Calculations on the gas-phase reaction Sn(OtBu)4 → Sn(OH)(OtBu)3 + Me2C=CH2 with ωB97M-V//PBE0-D3(BJ) (remark: not checked against measurements) yield an activation enthalpy at 298 K (one step) of 236.3 kJ/mol, a Gibbs energy of activation at 298 K and 1 bar (one step) of 229 kJ/mol, a Gibbs energy of activation at 500 K and 1 bar (one step) of 224 kJ/mol and a Gibbs energy of activation at 700 K and 1 bar (one step) of 219 kJ/mol.
Calculations on the gas-phase reaction HfCp(NMe2)3 + NH3 → HfCp(NH2)(NMe2)2 + HNMe2 with PBE0-D3(BJ) (remark: not checked against measurements; the barrier from the reactants' complex may be much higher) yield an activation enthalpy at 298 K (one step, from separated reactants) of 24.8 kJ/mol and an activation entropy at 298 K and 1 bar (one step, from separated reactants) of -175 J/(mol K).
Calculations on the gas-phase reaction CH3CH2SH + cyclo[OSiH2OSiH2OSiH2OSiH2] → CH3CH2SSiH2OSiH2OSiH2OSiH2OH (second reactant: a molecular model of a siloxane ring of four Si; surface modeled: silica) with r2SCAN-D4//ωB97X-D3(BJ) (remark: not checked against measurements) yield an activation enthalpy at 298 K (from separated reactants, singlet path) of 114.6 kJ/mol.
With r2SCAN-D4//ωB97X-D3(BJ), we obtain for the gas-phase reaction MoH2Cp2 + Si(NH2)4 → MoH2(NHSi(NH2)3)Cp + CpH (second reactant: a molecular model of an amino group; surface modeled: silicon nitride) (remark: not checked against measurements; another of the model's groups binds in the highest saddle, which may lie too low) an activation enthalpy at 298 K (from separated reactants, singlet path) of 147.1 kJ/mol.
Calculations on the gas-phase ligand exchange In(CH3)3 + SiH2Cl2 → In(CH3)2Cl + SiH2ClCH3 with PBE0-D3(BJ)//ωB97X-D3(BJ) (remark: not checked against measurements) yield an activation enthalpy at 298 K (from separated reactants, singlet path) of 62.0 kJ/mol.
Calculations on the abstraction SiH₄(g) + O(g) → SiH₃(g) + OH(g) with PW6B95-D3(BJ)//ωB97X-D3(BJ) (remark: the same calculation in ωB97M-V missed its lab check on activation energies; a structure keeps a stray imaginary mode) yield an activation enthalpy at 298 K (from separated reactants, triplet path) of -7.9 kJ/mol.
With PBE0-D3(BJ)//ωB97X-D3(BJ), we obtain for the protolytic cleavage of a ligand from TiI₄ by (CH₃)₃CNH₂ yielding Ti((CH₃)₃CNH)I3 and HI in the gas phase (remark: the same calculation in ωB97M-V missed its lab check on activation energies) an activation enthalpy at 298 K (from separated reactants, singlet path) of 32.9 kJ/mol.
With CCSD(T)//PBE0-D3(BJ), we obtain for the gas-phase reaction P(NMe2)3 + H2O → P(NMe2)2(OH) + HNMe2 (remark: not checked against measurements; the barrier from the reactants' complex may be much higher) an activation enthalpy at 298 K (one step, from separated reactants) of 124.1 kJ/mol.
Calculations on the gas-phase reaction Hf(iPr)(NMe2)3 → HfH(NMe2)3 + propene with CCSD(T)//PBE0-D3(BJ) (remark: not checked against measurements) yield an activation enthalpy at 298 K (one step) of 137.6 kJ/mol.
With r2SCAN-D4//PBE0-D3(BJ), we obtain for the gas-phase reaction Zr(OEt)4 + H2O → Zr(OH)(OEt)3 + EtOH (remark: not checked against measurements; the saddle lies below the separated products; the reactants first form a complex; the barrier from the reactants' complex may be much higher) an activation enthalpy at 298 K (one step, from separated reactants) of -21.6 kJ/mol.
With r2SCAN-D4//ωB97M-V, we obtain for the gas-phase reaction Zr(NHMe)4 → ZrH(NHMe)3 + HN=CH2 (remark: not checked against measurements; the saddle lies below the separated products) an activation enthalpy at 298 K (one step) of 158.4 kJ/mol.
With ωB97M(2)//PBE0-D3(BJ), we obtain for the gas-phase reaction Mo((CH3)3CN)2Cl2 → Mo((CH3)3CN)(NH)Cl2 + CH3C(CH2)CH3 (remark: the same calculation in ωB97M-V missed its lab check on main-group barriers) an activation enthalpy at 298 K (one step) of 232.3 kJ/mol.
Calculations on the gas-phase reaction Si(OMe)3(O2CH) → SiH(OMe)3 + CO2 with ωB97M-V//PBE0-D3(BJ) (remark: not checked against measurements) yield an activation enthalpy at 298 K (one step) of 229.9 kJ/mol, a Gibbs energy of activation at 298 K and 1 bar (one step) of 235 kJ/mol, a Gibbs energy of activation at 500 K and 1 bar (one step) of 237 kJ/mol and a Gibbs energy of activation at 700 K and 1 bar (one step) of 239 kJ/mol.
Calculations on the gas-phase oxidative addition CoCp(CO) + CH3OH → CoH(CH3O)Cp(CO) with PBE0-D3(BJ)//ωB97X-D3(BJ) (remark: the same calculation in ωB97M-V missed its lab check on activation energies) yield an activation enthalpy at 298 K (from separated reactants, triplet path) of 134.0 kJ/mol.
With ωB97M(2)//PBE0-D3(BJ), we obtain for the gas-phase reaction ZnH(OiPr) → ZnH(OH) + propene (remark: not checked against measurements) an activation enthalpy at 298 K (one step) of 254.7 kJ/mol.
With PBE0-D3(BJ)//ωB97X-D3(BJ), we obtain for the gas-phase silylation AlH(CH3)2 + SiH2Cl2 → Al(SiHCl2)(CH3)2 + H2 (remark: not checked against measurements) an activation enthalpy at 298 K (from separated reactants, singlet path) of 73.7 kJ/mol.